DFT results

## Si(OH)3–NHBH2 + H3O⁺(aq) (Si–N acid hydrolysis, SiBN cluster model), 3 additional explicit H₂O, etchant at 1 mol L⁻¹, associative reaction path
r2SCAN-D4/SMD//B3LYP-D4 results
remark: this method missed its lab check; probably too high, as the hydronium must stay beside the bond; ωB97M-V's Si-N barriers are far below those from measured etch rates
Gibbs energy of activation at 25 °C taken as the largest increase from the reactants or any preceding minimum: 92.6 kJ mol⁻¹
decadic logarithm of the Eyring–Polanyi rate per bond in s⁻¹ at 25 °C with etchant at 1 mol dm⁻³: -3.4

## Si-N bond-breaking step in wet etching of SiCN (modeled by the Si(CH2SiH3)(OH)2-NHSiH3 cluster) by liquid water, pure water, 3 explicit water molecules added, direct reaction, no adduct formed
LC-ωPBE-D3(BJ)/SMD//B3LYP-D4 results
remark: this method missed its lab check; ωB97M-V's Si-N barriers are far below those from measured etch rates
Gibbs energy of activation at 25 °C taken as the largest increase from the reactants or any preceding minimum: 95.5 kJ mol⁻¹
log10(k_Eyring/s⁻¹) per bond at 25 °C in pure water: -3.9

## SiH(SiH3)2-SiH3 + HO2⁻ (aqueous Si–Si cleavage, O–O bond retained, Si cluster model), 3 additional explicit water molecules, 1 M etchant, associative pathway, not the lowest path found
ωB97M-V/SMD//B3LYP-D4 results
remark: this method missed its lab check
Gibbs energy of activation at 25 °C taken as the largest increase from the reactants or any preceding minimum: 85.3 kJ mol⁻¹

## water-induced Ge–H bond scission in the Ge(GeH3)(OH)2–H cluster model of Ge in aqueous media, in neat water with 3 additional explicit waters, associative route
ωB97M-V/C-PCM//B3LYP-D4 results
remark: this method missed its lab check; ωB97M-V's barriers for Ge and SiGe are far above those from measured etch rates
Gibbs energy of activation at 25 °C taken as the largest increase from the reactants or any preceding minimum: 144.2 kJ mol⁻¹
log10(k_Eyring/s⁻¹) per bond at 25 °C in pure water: -12.5

## aqueous cleavage of the Si-O bond of Si(OH)3-OC2H5 (a cluster model of deposited SiO2) by HF2⁻, 3 additional explicit water molecules, 1 M etchant, associative pathway, not the lowest path found
ωB97M-V/SMD//B3LYP-D4 results
remark: this method missed its lab check
Gibbs energy of activation at 25 °C taken as the largest increase from the reactants or any preceding minimum: 47.2 kJ mol⁻¹

## the aqueous cleavage of the Zn-O bond of Zn(OH)(H2O)2-OZn(OH)(H2O)2 (a cluster model of an oxide of In, Ga, Zn or Sn, such as IGZO or ITO) by acid hydrolysis with H3O⁺, 3 further explicit waters, etchant at 1 mol/L, hydrolysis
PBE0-D3(BJ)/SMD//B3LYP-D4 results
remark: this method missed its lab check; a structure keeps a stray imaginary mode; the metal has fewer neighbors than in many solids, so may react far more easily than its film; the metal may hold too few waters; ωB97M-V's barriers on metals are below measured ones; forms with a further bridge, which can be much lower, were left out
Gibbs energy of activation at 25 °C taken as the largest increase from the reactants or any preceding minimum: 29.2 kJ mol⁻¹
decadic logarithm of the Eyring–Polanyi rate per bond in s⁻¹ at 25 °C with etchant at 1 mol dm⁻³: 7.7

## wet-etch step in which aqueous OH⁻ breaks the Hf-O bond of the HfO2 cluster model Hf(OH)3-OHf(OH)3, 1 further explicit water, etchant at 1 mol/L, hydrolysis
r2SCAN-D4/SMD//B3LYP-D4 results
remark: this method missed its lab check; the metal has fewer neighbors than in many solids, so may react far more easily than its film; the metal may hold too few waters; with so few waters the separated reactants lie too high, so the etchant seems too reactive; ωB97M-V's barriers on metals are below measured ones; forms with a further bridge, which can be much lower, were left out
Gibbs energy of activation at 25 °C taken as the largest increase from the reactants or any preceding minimum: 51.5 kJ mol⁻¹
decadic logarithm of the Eyring–Polanyi rate per bond in s⁻¹ at 25 °C with etchant at 1 mol dm⁻³: 3.8

## the aqueous cleavage of the Si-O bond of Si(OSi(OH)3)(OH)2-OSi(OH)3 (a cluster model of SiO2) by HF2⁻, 3 further explicit waters, etchant at 1 mol/L, an alternative to the lowest path found, associative path
LC-ωPBE-D3(BJ)/SMD//B3LYP-D4 results
remark: this method missed its lab check
Gibbs energy of activation at 25 °C taken as the largest increase from the reactants or any preceding minimum: 45.9 kJ mol⁻¹

## wet-etch step in which aqueous HF2⁻ breaks the Si-O bond of the SiO2 cluster model Si(OH)F2-OSiH3, 6 additional explicit water molecules, 1 M etchant, associative pathway, not the lowest path found
PBE0-D3(BJ)/SMD//B3LYP-D4 results
remark: this method missed its lab check
Gibbs energy of activation at 25 °C taken as the largest increase from the reactants or any preceding minimum: 36.4 kJ mol⁻¹

## Si–O bond cleavage in Si(OH)F2-OSiH3 (a cluster model of SiO2) by F⁻ in aqueous solution, 1 further explicit water, etchant at 1 mol/L, associative path
r2SCAN-D4/SMD//B3LYP-D4 results
remark: this method missed its lab check; with so few waters the separated reactants lie too high, so the etchant seems too reactive
Gibbs energy of activation at 25 °C taken as the largest increase from the reactants or any preceding minimum: 71.9 kJ mol⁻¹
decadic logarithm of the Eyring–Polanyi rate per bond in s⁻¹ at 25 °C with etchant at 1 mol dm⁻³: 0.2

## the aqueous cleavage of the Si-H bond of Si(GeH3)(SiH3)(OH)-H (a cluster model of SiGe) by water, 3 further explicit waters, in pure water, direct path with no adduct
ωB97M-V/C-PCM//B3LYP-D4 results
remark: this method missed its lab check
Gibbs energy of activation at 25 °C taken as the largest increase from the reactants or any preceding minimum: 119.4 kJ mol⁻¹
log10(k_Eyring/s⁻¹) per bond at 25 °C in pure water: -8.1

## reaction of the F⁻ anion with the silicon nitride model compound Si(OH)3-NH2 to break the Si–N bond under aqueous conditions, no further explicit waters, etchant at 1 mol/L, associative path
LC-ωPBE-D3(BJ)/SMD//B3LYP-D4 results
remark: this method missed its lab check; with so few waters the separated reactants lie too high, so the etchant seems too reactive; ωB97M-V's Si-N barriers are far below those from measured etch rates
Gibbs energy of activation at 25 °C taken as the largest increase from the reactants or any preceding minimum: 58.3 kJ mol⁻¹
decadic logarithm of the Eyring–Polanyi rate per bond in s⁻¹ at 25 °C with etchant at 1 mol dm⁻³: 2.6